When orthorhombic Ba-Na-Cd-In compound Ba₆NaCd₂In₃ [Immm] is calculated with r2SCAN meta-GGA (remark: doubtful: it includes the strain energy of another functional's geometry), the formation energy is -0.4 eV per atom. We ran DFT-LDA on cubic Mg-Ti-Rh-Al compound MgTiRhAl [F4̄3m] and found that its lowest optical phonon at the zone centre (negative if imaginary) is 186.8 cm⁻¹, its mean electronic relative permittivity is 23.46, its long-wavelength refractive index (mean over directions) is 4.843 and its birefringence (extraordinary less ordinary index) is 0.000. When orthorhombic InGaPSb [Pmm2] (-1.5% uniaxial deformation along [100]) is calculated with r2SCAN meta-GGA, the lowest optical phonon at the zone centre (negative if imaginary) is 30.43 cm⁻¹. We ran PBEsol+SOC on orthorhombic Mn-Co-Rh-Sn compound MnCoRhSn [Pmmm] and found that its density of states within about 0.2 eV of the Fermi level is 0.432 states/eV per atom, its largest spin moment on one atom is 3.472 μB and its largest orbital moment on one atom, in size is 0.050 μB. When rhombohedral Ga₃Al₂N₂As₃ [R3m] is calculated with DFT (PBEsol), the density of states within about 0.2 eV of the Fermi level is 0.108 states/eV per atom. When rhombohedral In₂Al₂P₃Sb [R3m] (+2% isotropic strain within the (112̄0) plane) is calculated with r2SCAN meta-GGA (remark: without LO-TO splitting), the highest zone-center phonon frequency is 420 cm⁻¹. We ran PBEsol+D3(BJ) on orthorhombic InSbS₃ [Cmc2₁] and found that its volume is 22 Å³ per atom. When orthorhombic In₂Ga₃P₃O₃ [Pmm2] is calculated with MACE-MPA-0 (machine-learned potential), the volume is 21 Å³ per atom. We ran r²SCAN+D3(BJ) on 3R-MoS2 [R3m] (+1.2% shear strain between [1-100] and [0001]) and found that its lowest optical phonon at the zone centre (negative if imaginary) is 288.8 cm⁻¹. We ran HSE06 hybrid DFT on tetragonal Ru-Ag-Ga compound Ru₂AgGa₄ [I4/mmm] and found that its bulk modulus is 152 GPa. We ran DFT-LDA on SrCo2Sn2 [I4/mmm] and found that its formation energy is -0.3 eV per atom. We ran r2SCAN meta-GGA on rhombohedral indium gallium aluminum antimonide (In₂GaAl₂Sb₅) [R3m] (remark: doubtful: the gap is so narrow that the bands may be inverted) and found that its hole mass (harmonic mean over directions) is 0.090 m_e. We ran HSE06 hybrid DFT on hexagonal scandium indium tin carbide (Sc₄InSnC₂) [P6̄m2] and found that its calculated band gap is 0.0 eV. We ran DFT (PBEsol) on cubic strontium lead sulfide (Sr₃PbS₄) [Pm3̄m] and found that its mean electron effective mass is 0.18 electron masses. When cubic rubidium sodium calcium fluoride (Rb₂NaCaF₆) [Fm3̄m] (pressure: 6 GPa) is calculated with HSE06 hybrid DFT, the lowest optical phonon at the zone centre (negative if imaginary) is -47.19 cm⁻¹. When tetragonal Ta-Nb-Ru-Cu compound Ta₂NbRu₂Cu [P4mm] is calculated with DFT (PBEsol), the density of states within about 0.2 eV of the Fermi level is 0.757 states/eV per atom, the shear modulus (Hill average) is 71.35 GPa, the Young's modulus (Hill average) is 194.1 GPa, the elastic constant C11 is 355.3 GPa, the elastic constant C12 is 169.9 GPa and the elastic constant C13 is 197.7 GPa. When CdSn2I4Br2 [C2/m] is calculated with DSH, the calculated band gap is 3.3 eV. We ran DFT (PBEsol) on cubic Ni-Ag-Zn compound Ni₂AgZn [Fm3̄m] (pressure: 16 GPa) and found that its density of states within about 0.2 eV of the Fermi level is 0.324 states/eV per atom. We ran HSEsol on tetragonal Li-Ag-Cu compound Li₂AgCu₂ [I4/mmm] and found that its calculated band gap is 0.0 eV. When trigonal BaSbBiO₆ [P312] is calculated with PET-MAD-S 1.6+D3(BJ) (machine-learned potential), the volume is 16 Å³ per atom. We ran DFT (PBEsol) on monoclinic Ba-Mg-In compound Ba₂MgIn₃ [Cm] (+1.5% isotropic strain within the (001) plane) and found that its volume is 32 Å³ per atom. When tetragonal AgCuTlInTe₄ [I4̄] is calculated with PET-OMat-S (machine-learned potential), the lowest optical phonon at the zone centre (negative if imaginary) is 35.03 cm⁻¹. We ran r²SCAN+rVV10 on orthorhombic GeS [Pnma] (+4.5% shear strain between [010] and [100]) and found that its mean distance to the nearest neighbour is 2.423 Å, its shortest distance from S to its first shell of neighbours is 2.423 Å and its longest distance from S to its first shell of neighbours is 2.437 Å. We ran r2SCAN meta-GGA on face-centered tetragonal In and found that its resistivity times mean free path, ρλ (in the basal plane) is 7.576 10⁻¹⁶ Ω m² and its resistivity times mean free path, ρλ (along c) is 7.245 10⁻¹⁶ Ω m².